First-principles data

rev-vdW-DF2//r2SCAN+rVV10 run on amorphous HfO₂ surface bearing 6.7 OH groups per nm², reaction [CH3S]* + HfCl4 → Cl* + [CH3S]HfCl3 at a full inhibitor layer of methanethiol (bound by MeSH + OH* → CH3S* + H2O; 3.3 per nm²), less one molecule per cell,, simulation cell cross-section 1.19 nm² (remark: not checked against measurements; in the adsorbed product the ligand only bridges to the surface; one patch of a glass that a learned potential made) finished: energy change of reaction from isolated reactants to adsorbed products = -1.23 eV